First-principles data

an anatase cell of 8 TiO2 units in which yttrium replaces 1 of the titanium atoms and chlorine replaces 1 of the oxygen atoms (lowest-energy config. found, stress σ = 0, s.g. P1, ideal anatase axes a ≤ b) was studied in DFT (LDA) (remark: the same calculation in r2SCAN+rVV10 missed its lab check; functionals give different space groups; the cell is polar, so this may be a frozen ferroelectric's response), where its ratio of the soft-mode dielectric strength to the ionic permittivity along c equals 0.40.
rutile-phase TiO2 containing 2 Sc in place of Ti and 1 vacant O site per 8 formula units (most stable candidate in the search, (101) layer of P1 symmetry locked in plane to the IrO2 lattice, rutile prototype axes) was studied in DFT (LDA) (remark: the same calculation in r2SCAN+rVV10 missed its lab check; the film keeps a shear from its dopants' order; r2SCAN+rVV10 missed a lab check of how strain shifts anatase's soft mode; undoped rutile TiO2 comes out much too soft), where its ratio of the soft-mode dielectric strength to the ionic permittivity along c equals 0.13.
Within r2SCAN+rVV10, Pb-doped anatase TiO2 with 1 Pb substituting for Ti and 1 oxygen vacancy per 16 formula units (lowest-energy configuration found, zero stress, space group Pm, axes of the ideal anatase cell with a ≤ b) (remark: this method missed its lab check; the cell is polar, so this may be a frozen ferroelectric's response) is found to have a ratio of the soft-mode dielectric strength to the ionic permittivity along c of 0.28.
TiO2 (anatase, 8 f.u.) with Dy on 1 of the Ti sites and 1 H in interstitial positions (lowest-energy config. found, stress σ = 0, s.g. P1, ideal anatase axes a ≤ b) was studied in DFT (LDA) (remark: the same calculation in r2SCAN+rVV10 missed its lab check; the cell is polar, so this may be a frozen ferroelectric's response), where its ratio of the soft-mode dielectric strength to the ionic permittivity along c equals 0.18.